Simulation summary

[DFT-HSE06] ordered Hf0.5Zr0.5O2 (Pc), substitutional W impurity at the Hf site complexed with a substitutional F impurity at the O site, polar orthorhombic phase, Hf and Zr in alternate (001) planes, charge 0, spin 3/2, on the O site with 2 Hf and 1 Zr at a mean 2.11 Å, about C1 symmetry, nucleus: F with 1 W at 2.20 Å, 1 Zr at 2.28 Å, 1 Hf at 2.32 Å and 1 O at 2.52 Å, part of the defect, 2.2 Å from the atom with the most spin: net unpaired spin inside the atomic Voronoi polyhedron = 0.074 electrons, p-projected spin magnetization within the atom's PAW sphere = 0.009 electrons
[r2SCAN on HSE06 geometries] gallium(III) phosphide (GaP), Ga-site vacancy complexed with a substitutional Si impurity at the Ga site, charge 0, spin 1, about Cs symmetry, nucleus: P with 4 Ga at 2.36 to 2.38 Å, 3.84 Å from the atom with the most spin, mean of 2 alike: net unpaired spin inside the atomic Voronoi polyhedron = 0.046 electrons